First-principles data

GaB2N3 [R32]; r2SCAN+D3(BJ); calculated smallest direct gap: 1.088 eV
AlB5N6 [R32], +2% biaxial strain in the (0001) plane; PBE+D3(BJ); calculated smallest direct gap: 3.650 eV
ordered Hf0.25Zr0.75O2 [P1], -1.5% biaxial strain in the (001) plane; HSE06@PBE; calculated smallest direct gap: 5.776 eV
ordered In0.6Ga0.4N [Cm], +1.5% uniaxial strain along [010]; HSE06@PBE; calculated smallest direct gap: 1.136 eV
W3MoS3Se5 [Cm], +0.8% biaxial strain in the (100) plane; PBE+D3(BJ); calculated smallest direct gap: 1.300 eV
Ga3PAsSb [Imm2]; DFT (PBEsol); calculated smallest direct gap: 0.254 eV
ordered Cd0.8Hg0.2S [Imm2]; HSE06@PBE; calculated smallest direct gap: 1.659 eV
ordered Hf0.5Zr0.5NF [P-4m2], +2% uniaxial strain along [110]; HSE06@PBE; calculated smallest direct gap: 5.142 eV